C + Na system (two neutral atoms in free space), lowest electronic state found, head-on collision, vs. center-of-mass energy | scalar-relativistic PBE0 (remark: not checked against measurements) | internuclear separation at closest approach for E = 1 eV: 1.574 Å | internuclear separation at closest approach for E = 3 eV: 1.457 Å | internuclear separation at closest approach for E = 10 eV: 1.177 Å | internuclear separation at closest approach for E = 30 eV: 0.875 Å | internuclear separation at closest approach for E = 100 eV: 0.619 Å | internuclear separation at closest approach for E = 300 eV: 0.4344 Å
an isolated pair of neutral Na and In atoms, lowest electronic state found, head-on collision, by centre-of-mass energy | scalar-relativistic PBE0 (remark: not checked against measurements) | internuclear separation at closest approach for E = 1 eV: 2.183 Å | internuclear separation at closest approach for E = 3 eV: 1.922 Å | internuclear separation at closest approach for E = 10 eV: 1.561 Å | internuclear separation at closest approach for E = 30 eV: 1.268 Å | internuclear separation at closest approach for E = 100 eV: 0.992 Å | internuclear separation at closest approach for E = 300 eV: 0.741 Å
Ga + Os system (two neutral atoms in free space), lowest electronic state found, head-on collision, vs. center-of-mass energy | scalar-relativistic CCSD(T) (remark: not checked against measurements; lacks spin-orbit coupling, which matters here; less sure, as one determinant describes the pair poorly) | internuclear separation at closest approach for E = 1 eV: 1.861 Å | internuclear separation at closest approach for E = 30 eV: 1.387 Å
Rh + Hf system (two neutral atoms in free space), lowest electronic state found, head-on collision, vs. center-of-mass energy | scalar-relativistic LDA (remark: not checked against measurements) | internuclear separation at closest approach for E = 300 eV: 0.933 Å | internuclear separation at closest approach for E = 1000 eV: 0.711 Å | internuclear separation at closest approach for E = 3000 eV: 0.526 Å
Ti + Tc system (two neutral atoms in free space), lowest electronic state found, head-on collision, vs. center-of-mass energy | scalar-relativistic PBE0 (remark: not checked against measurements) | internuclear separation at closest approach for E = 1 eV: 1.494 Å | internuclear separation at closest approach for E = 3 eV: 1.448 Å | internuclear separation at closest approach for E = 10 eV: 1.347 Å | internuclear separation at closest approach for E = 30 eV: 1.201 Å | internuclear separation at closest approach for E = 100 eV: 0.994 Å | internuclear separation at closest approach for E = 300 eV: 0.797 Å
an isolated pair of neutral F and Ba atoms, lowest electronic state found, head-on collision, by centre-of-mass energy | scalar-relativistic Hartree-Fock (remark: not checked against measurements) | internuclear separation at closest approach for E = 1 eV: 1.589 Å | internuclear separation at closest approach for E = 3 eV: 1.523 Å | internuclear separation at closest approach for E = 10 eV: 1.374 Å | internuclear separation at closest approach for E = 30 eV: 1.179 Å | internuclear separation at closest approach for E = 100 eV: 0.949 Å | internuclear separation at closest approach for E = 300 eV: 0.732 Å
F + Cd system (two neutral atoms in free space), lowest electronic state found, head-on collision, vs. center-of-mass energy | scalar-relativistic LDA (remark: not checked against measurements) | internuclear separation at closest approach for E = 1000 eV: 0.4756 Å | internuclear separation at closest approach for E = 3000 eV: 0.3099 Å
Co + Os system (two neutral atoms in free space), lowest electronic state found, head-on collision, vs. center-of-mass energy | scalar-relativistic Hartree-Fock (remark: not checked against measurements) | internuclear separation at closest approach for E = 300 eV: 0.855 Å | internuclear separation at closest approach for E = 1000 eV: 0.647 Å | internuclear separation at closest approach for E = 3000 eV: 0.4712 Å
an isolated pair of neutral H and P atoms, lowest electronic state found, head-on collision, by centre-of-mass energy | scalar-relativistic Hartree-Fock (remark: not checked against measurements) | internuclear separation at closest approach for E = 1 eV: 1.026 Å | internuclear separation at closest approach for E = 3 eV: 0.956 Å | internuclear separation at closest approach for E = 10 eV: 0.815 Å | internuclear separation at closest approach for E = 30 eV: 0.634 Å | internuclear separation at closest approach for E = 100 eV: 0.4041 Å | internuclear separation at closest approach for E = 300 eV: 0.2285 Å
Ne + S system (two neutral atoms in free space), lowest electronic state found, head-on collision, vs. center-of-mass energy | scalar-relativistic LDA (remark: not checked against measurements) | internuclear separation at closest approach for E = 1 eV: 1.950 Å | internuclear separation at closest approach for E = 3 eV: 1.552 Å | internuclear separation at closest approach for E = 10 eV: 1.245 Å | internuclear separation at closest approach for E = 30 eV: 1.006 Å | internuclear separation at closest approach for E = 100 eV: 0.771 Å | internuclear separation at closest approach for E = 300 eV: 0.575 Å
an isolated pair of neutral Ti and Fe atoms, lowest electronic state found, head-on collision, by centre-of-mass energy | scalar-relativistic MP2 (remark: not checked against measurements) | internuclear separation at closest approach for E = 100 eV: 0.868 Å | internuclear separation at closest approach for E = 300 eV: 0.686 Å | internuclear separation at closest approach for E = 1000 eV: 0.507 Å | internuclear separation at closest approach for E = 3000 eV: 0.341 Å
Nb + Ir system (two neutral atoms in free space), lowest electronic state found, head-on collision, vs. center-of-mass energy | scalar-relativistic ωB97M-V (remark: not checked against measurements; lacks spin-orbit coupling, which matters here) | internuclear separation at closest approach for E = 1 eV: 1.686 Å | internuclear separation at closest approach for E = 3 eV: 1.641 Å | internuclear separation at closest approach for E = 10 eV: 1.535 Å | internuclear separation at closest approach for E = 30 eV: 1.380 Å | internuclear separation at closest approach for E = 100 eV: 1.163 Å